Computed values

crystal, space group, method, result
AcPaMoO6, Pc, r2SCAN, "electrons per atom (filled shells, Pa 5f) 1.5; band centre from the valence band top (filled shells, Pa 5f) -3.68 eV; electrons per atom (filled shells, Mo 4d) 3.8; band centre from the valence band top (filled shells, Mo 4d) -3.73 eV; electrons per atom (filled shells, O 2p) 4.7; band centre from the valence band top (filled shells, O 2p) -4.15 eV"
C8H12N6O3, P-1, r²SCAN+rVV10, "electrons per atom (filled shells, N 2p) 3.7; band centre from the valence band top (filled shells, N 2p) -5.06 eV"
Hf2ZrCo2, P4/mbm, r2SCAN, "electrons per atom (filled shells, Hf 5d) 3.1; band centre from the Fermi level (filled shells, Hf 5d) -2.15 eV; electrons per atom (filled shells, Zr 4d) 3.1; band centre from the Fermi level (filled shells, Zr 4d) -1.78 eV; electrons per atom (filled shells, Co 3d) 7.8; band centre from the Fermi level (filled shells, Co 3d) -2.04 eV"
Ag3Hg2In3Te8, P-4, r²SCAN+rVV10, "electrons per atom (filled shells, Ag 4d) 9.9; band centre from the valence band top (filled shells, Ag 4d) -3.89 eV; electrons per atom (filled shells, Hg 5d) 10; band centre from the valence band top (filled shells, Hg 5d) -7.08 eV; electrons per atom (filled shells, In 5s) 1.1; band centre from the valence band top (filled shells, In 5s) -6.27 eV"
Na2PuS3, C2/m, r2SCAN, "electrons per atom (filled shells, Pu 6d) 2.4; electrons per atom (filled shells, Pu 5f) 5.0; band centre from the valence band top (filled shells, Pu 5f) -1.35 eV; electrons per atom (filled shells, S 3p) 4.7; band centre from the valence band top (filled shells, S 3p) -1.91 eV"
La3HfN4, Pmn21, r2SCAN, "electrons per atom (filled shells, La 5d) 1.5; band centre from the Fermi level (filled shells, La 5d) -3.62 eV; electrons per atom (filled shells, La 4f) 0.2; band centre from the Fermi level (filled shells, La 4f) -3.15 eV; electrons per atom (filled shells, Hf 5d) 2.1; band centre from the Fermi level (filled shells, Hf 5d) -4.05 eV"
Eu2AtBr3, P6_3mc, r²SCAN+rVV10, "electrons per atom (filled shells, Eu 5d) 1.2; electrons per atom (filled shells, Eu 4f) 7.0; band centre from the valence band top (filled shells, Eu 4f) -0.18 eV; electrons per atom (filled shells, At 6p) 5.2; band centre from the valence band top (filled shells, At 6p) -3.32 eV; electrons per atom (filled shells, Br 4p) 5.4"
Al2GeO4, Ama2, r2SCAN, "electrons per atom (filled shells, O 2p) 5.2; band centre from the valence band top (filled shells, O 2p) -3.45 eV"
Nb2Pt9Al, P4/mmm, r2SCAN, "electrons per atom (filled shells, Nb 4d) 4.0; band centre from the Fermi level (filled shells, Nb 4d) -4.34 eV; electrons per atom (filled shells, Pt 5d) 8.9; band centre from the Fermi level (filled shells, Pt 5d) -4.31 eV; electrons per atom (filled shells, Al 3p) 2.2; band centre from the Fermi level (filled shells, Al 3p) -5.32 eV"
CeVSbO6, P-31c, r²SCAN+U, "electrons per atom (filled shells, Ce 5d) 1.2; band centre from the valence band top (filled shells, Ce 5d) -4.75 eV; electrons per atom (filled shells, Ce 4f) 0.9; band centre from the valence band top (filled shells, Ce 4f) -2.43 eV; electrons per atom (filled shells, V 3d) 3.0; band centre from the valence band top (filled shells, V 3d) -2.56 eV"
BaCa4Zn2, Cmmm, r2SCAN, "electrons per atom (filled shells, Ba 5p) 6.0; band centre from the Fermi level (filled shells, Ba 5p) -14.22 eV; electrons per atom (filled shells, Zn 3d) 10; band centre from the Fermi level (filled shells, Zn 3d) -7.08 eV"
Rb2HfBr2F4, I4/mmm, r²SCAN+rVV10, "electrons per atom (filled shells, Rb 4p) 6.0; band centre from the valence band top (filled shells, Rb 4p) -7.83 eV; electrons per atom (filled shells, Hf 5d) 1.6; band centre from the valence band top (filled shells, Hf 5d) -3.02 eV; electrons per atom (filled shells, Br 4p) 5.5; band centre from the valence band top (filled shells, Br 4p) -0.37 eV"
SrCaCuGeSi2, Fmmm, r2SCAN, "electrons per atom (filled shells, Cu 3d) 9.8; band centre from the Fermi level (filled shells, Cu 3d) -3.45 eV; electrons per atom (filled shells, Ge 4s) 1.5; band centre from the Fermi level (filled shells, Ge 4s) -8.90 eV; electrons per atom (filled shells, Ge 4p) 3.6; band centre from the Fermi level (filled shells, Ge 4p) -2.74 eV"
ordered W0.5Mo0.5Si2, P4/mmm, r2SCAN, "electrons per atom (filled shells, W 5d) 5.5; band centre from the Fermi level (filled shells, W 5d) -3.36 eV; electrons per atom (filled shells, Mo 4d) 5.7; band centre from the Fermi level (filled shells, Mo 4d) -3.18 eV; electrons per atom (filled shells, Si 3p) 2.7; band centre from the Fermi level (filled shells, Si 3p) -4.99 eV"
Ti4GaC2Se, P-6m2, r2SCAN, "electrons per atom (filled shells, C 2p) 3.4; band centre from the Fermi level (filled shells, C 2p) -3.50 eV; electrons per atom (filled shells, Se 4p) 4.6; band centre from the Fermi level (filled shells, Se 4p) -4.77 eV"
Ni9InAl2, P4/mmm, r2SCAN, "electrons per atom (filled shells, Ni 3d) 8.9; band centre from the Fermi level (filled shells, Ni 3d) -1.95 eV; electrons per atom (filled shells, In 5s) 1.3; band centre from the Fermi level (filled shells, In 5s) -6.72 eV; electrons per atom (filled shells, In 5p) 2.4; band centre from the Fermi level (filled shells, In 5p) -4.14 eV"
CrPtGa, Cm, r2SCAN, "electrons per atom (filled shells, Cr 3d) 5.0; band centre from the Fermi level (filled shells, Cr 3d) -2.00 eV; electrons per atom (filled shells, Pt 5d) 9.0; band centre from the Fermi level (filled shells, Pt 5d) -3.89 eV; electrons per atom (filled shells, Ga 4s) 1.2; band centre from the Fermi level (filled shells, Ga 4s) -7.37 eV"
C15H18INO, P-1, r²SCAN+rVV10, "electrons per atom (filled shells, C 2p) 2.8; band centre from the valence band top (filled shells, C 2p) -4.95 eV; electrons per atom (filled shells, H 1s) 0.7; band centre from the valence band top (filled shells, H 1s) -5.19 eV; electrons per atom (filled shells, O 2p) 4.6; band centre from the valence band top (filled shells, O 2p) -3.22 eV"
BaCu3Sb2, C2/m, r2SCAN, "electrons per atom (filled shells, Ba 5p) 6.0; band centre from the Fermi level (filled shells, Ba 5p) -13.90 eV; electrons per atom (filled shells, Cu 3d) 9.8; band centre from the Fermi level (filled shells, Cu 3d) -3.05 eV; electrons per atom (filled shells, Sb 5s) 1.7; band centre from the Fermi level (filled shells, Sb 5s) -9.60 eV"
Ca2Pt4Ga3As, P-4m2, r2SCAN, "electrons per atom (filled shells, As 4s) 1.6; band centre from the Fermi level (filled shells, As 4s) -11.70 eV; electrons per atom (filled shells, As 4p) 3.7; band centre from the Fermi level (filled shells, As 4p) -4.37 eV"
C18H26N2O10P2, P-1, r²SCAN+rVV10, "electrons per atom (filled shells, O 2p) 4.9; band centre from the valence band top (filled shells, O 2p) -2.72 eV; electrons per atom (filled shells, N 2p) 3.5; band centre from the valence band top (filled shells, N 2p) -6.39 eV"
NiRhPtAl, I-4m2, r2SCAN, "electrons per atom (filled shells, Ni 3d) 8.7; band centre from the Fermi level (filled shells, Ni 3d) -2.27 eV; electrons per atom (filled shells, Rh 4d) 8.5; band centre from the Fermi level (filled shells, Rh 4d) -2.72 eV; electrons per atom (filled shells, Pt 5d) 9.0; band centre from the Fermi level (filled shells, Pt 5d) -3.99 eV"
Ta2MoTe6, C2/m, r²SCAN+rVV10, "electrons per atom (filled shells, Te 5p) 4.2; band centre from the Fermi level (filled shells, Te 5p) -3.11 eV"
KHgICl2, P2_1/m, r²SCAN+rVV10, "electrons per atom (filled shells, K 3p) 6.0; band centre from the valence band top (filled shells, K 3p) -11.98 eV; electrons per atom (filled shells, Hg 5d) 10; band centre from the valence band top (filled shells, Hg 5d) -5.46 eV; electrons per atom (filled shells, I 5p) 5.4; band centre from the valence band top (filled shells, I 5p) -0.74 eV"